With r²SCAN ΔSCF on r²SCAN+rVV10 geometries, we obtain for a C atom (in C2H7O3Si; bonded to 3 H and O; one of 2 alike) of the adsorbed product of the step O-Si(OMe)3* + H2O → O-Si(OH)(OMe)2* + MeOH (earlier: Si(OMe)4 binds at O-H and loses OMe as MeOH) on amorphous SiO2 bearing 4.1 OH groups per square nanometer (adsorbed at an areal density of 0.69/nm²) (remark: not checked against measurements; one small patch, and a learned potential made the glass; the surface is metastable, as it has a lower form; the product may have lower forms) a core-level C 1s binding-energy shift (relative to C bonded to 3 H and O in gaseous Si(OMe)4) of -0.08 eV, an initial-state part of the C 1s shift (relative to C bonded to 3 H and O in gaseous Si(OMe)4) of 0.34 eV and a final-state (screening) part of the C 1s shift (relative to C bonded to 3 H and O in gaseous Si(OMe)4) of -0.42 eV. Calculations on a C atom (in C2H6GaO; bonded to 2 H, C and Ga) of the adsorbed product of the step O-GaEt2* + H2O → O-GaEt(OH)* + C2H6 (earlier: GaEt3 binds at O-H and loses Et as C2H6) on surface-hydroxylated m-HfO2(-111) (2.3 OH_t and 2.3 OH_br per nm²) (adsorbed at an areal density of 0.76/nm²) with HSE06 ΔSCF on r²SCAN+rVV10 geometries (remark: not checked against measurements; the product may have lower forms) yield a core-level C 1s binding-energy shift (relative to C bonded to 2 H, C and Ga in gaseous GaEt3) of 0.14 eV.